Computed values

Crystal & System & Functional & Remark & Log10 of the equilibrium fractional coverage by the intact molecule, ignoring reactions (250 °C) \\
\hline
disordered RuO$_2$ layer on Ru(0001), with 3.8 OH per nm² (a model of ruthenium's native oxide) & tetrakis(dimethylamido)hafnium adsorbed on a full inhibitor layer of acetic acid (bound by AcOH + OH* → C2H3O2* + H2O; 3.8 per nm²), 1.57 nm² slab cell, gas phase at 10 Pa & transition-state theory on rev-vdW-DF2//r2SCAN+rVV10 & not checked against measurements; its electronic state is in doubt; one patch of a glass that a learned potential made; with estimated vibrations & -9.6 \\